DFT results

r2SCAN+U run on Ni(NO3)2 in No. 205 finished: 300 K effective density of valence-band states NV = 2.5e+20 cm⁻³, valence-band separation Ev1 − Ev2 within the VBM spin channel = 0.00 eV, depth of the opposite-spin valence-band top below the VBM = 0.69 eV
r2SCAN run on Ba2YbSbO6 in No. 225 finished: 300 K effective density of valence-band states NV = 2.4e+20 cm⁻³, valence-band separation Ev1 − Ev2 within the VBM spin channel = 0.06 eV, depth of the opposite-spin valence-band top below the VBM = 0.48 eV
r2SCAN run on KCuHgF6 in P312 finished: 300 K effective density of valence-band states NV = 1.1e+21 cm⁻³, valence-band separation Ev1 − Ev2 within the VBM spin channel = 0.00 eV, depth of the opposite-spin valence-band top below the VBM = 0.07 eV
r2SCAN+U run on K3CoO3 in No. 176 finished: 300 K effective density of valence-band states NV = 2e+21 cm⁻³, valence-band separation Ev1 − Ev2 within the VBM spin channel = 0.00 eV, depth of the opposite-spin valence-band top below the VBM = 0.61 eV
r2SCAN+rVV10 run on In2NpBr4Cl2 in No. 12 finished: 300 K effective density of valence-band states NV = 6.3e+19 cm⁻³, valence-band separation Ev1 − Ev2 within the VBM spin channel = 0.09 eV, depth of the opposite-spin valence-band top below the VBM = 0.28 eV
r2SCAN+U+rVV10 run on Rb2NaVCl6 in No. 225 finished: 300 K effective density of valence-band states NV = 2.8e+20 cm⁻³, valence-band separation Ev1 − Ev2 within the VBM spin channel = 0.06 eV, depth of the opposite-spin valence-band top below the VBM = 0.81 eV
r2SCAN+U run on Cr7TiO12 in No. 1 finished: 300 K effective density of valence-band states NV = 1.1e+21 cm⁻³, valence-band separation Ev1 − Ev2 within the VBM spin channel = 1.75 eV, depth of the opposite-spin valence-band top below the VBM = 1.72 eV
r2SCAN run on PaMo2O8 in No. 8 finished: 300 K effective density of valence-band states NV = 8.3e+20 cm⁻³, valence-band separation Ev1 − Ev2 within the VBM spin channel = 2.86 eV, depth of the opposite-spin valence-band top below the VBM = 2.88 eV
r2SCAN+U run on Ca2CrTiO6 in No. 14 finished: 300 K effective density of valence-band states NV = 4.5e+20 cm⁻³, valence-band separation Ev1 − Ev2 within the VBM spin channel = 0.00 eV, depth of the opposite-spin valence-band top below the VBM = 0.81 eV
r2SCAN run on RbEuCr2O8 in No. 12 finished: 300 K effective density of valence-band states NV = 4.4e+20 cm⁻³, valence-band separation Ev1 − Ev2 within the VBM spin channel = 0.01 eV, depth of the opposite-spin valence-band top below the VBM = 0.42 eV
r2SCAN+U run on AlCrF5 in No. 71 finished: 300 K effective density of valence-band states NV = 7.2e+20 cm⁻³, valence-band separation Ev1 − Ev2 within the VBM spin channel = 1.08 eV
r2SCAN+rVV10 run on K4Np3PuS8 in No. 166 finished: 300 K effective density of valence-band states NV = 4.5e+19 cm⁻³, valence-band separation Ev1 − Ev2 within the VBM spin channel = 0.09 eV, depth of the opposite-spin valence-band top below the VBM = 2.34 eV
r2SCAN run on La2AcPuO8 in P2/m finished: 300 K effective density of valence-band states NV = 9.7e+19 cm⁻³, valence-band separation Ev1 − Ev2 within the VBM spin channel = 0.17 eV, depth of the opposite-spin valence-band top below the VBM = 0.06 eV
r2SCAN+U+rVV10 run on In2GaTiBr6 in No. 2 finished: 300 K effective density of valence-band states NV = 4.5e+19 cm⁻³, valence-band separation Ev1 − Ev2 within the VBM spin channel = 0.45 eV, depth of the opposite-spin valence-band top below the VBM = 0.51 eV
r2SCAN run on Eu(OH)Cl in P63mc finished: 300 K effective density of valence-band states NV = 2.8e+21 cm⁻³, valence-band separation Ev1 − Ev2 within the VBM spin channel = 0.00 eV
r2SCAN+rVV10 run on RbEuI3 in Cmcm finished: 300 K effective density of valence-band states NV = 2.8e+21 cm⁻³, valence-band separation Ev1 − Ev2 within the VBM spin channel = 0.00 eV, depth of the opposite-spin valence-band top below the VBM = 2.68 eV